First-principles data

Ga3AsSb2 (No. 44), (100) surface, 8.4 Å film by DFT-HSE06 → calculated smallest direct gap 1.518 eV